Simulation summary

We ran rev-vdW-DF2 on AlBN2 (space group Pm, monoclinic) (+1.5% biaxial strain in the (100) plane) and found that its volume is 9.8 Å³/atom.
We ran SevenNet-l3i5 (machine-learned potential) on PdIn2 (space group Fm-3m, cubic) and found that its longitudinal speed of sound in a polycrystal is 3.407 km/s, its transverse speed of sound in a polycrystal is 1.356 km/s and its elastic Debye temperature is 161.4 K.
When LiCdSeCl (space group R3m, rhombohedral) is calculated with PET-OMAD-S (machine-learned potential), the volume is 25.4 Å³/atom.
We ran HSE on ordered SrLuCuSe1.5S1.5 (space group Cm, monoclinic) and found that its mean distance from Se to its nearest neighbour is 2.462 Å and its mean distance from S to its nearest neighbour is 2.345 Å.
When Ag3PS4 (space group P-43m, cubic) is calculated with GGA-PBEsol, the shear modulus (Hill average) is 14.61 GPa, the Young's modulus (Hill average) is 40.81 GPa, the elastic constant C11 is 78.98 GPa, the elastic constant C12 is 59.02 GPa, the elastic constant C44 is 18.87 GPa and the Poisson's ratio (Hill average) is 0.396.
When ordered Mg0.5Zn0.5Te (space group R3m, rhombohedral) (+0.75% biaxial strain in the (0001) plane) is calculated with GGA-PBEsol, the volume is 30.8 Å³/atom.
We ran HSE on MgTiIrRh (space group F-43m) and found that its formation energy is -0.98 eV/atom.
We ran GGA-PBEsol on ordered GaP0.125As0.875 (space group R3m, rhombohedral) and found that its volume is 22.3 Å³/atom.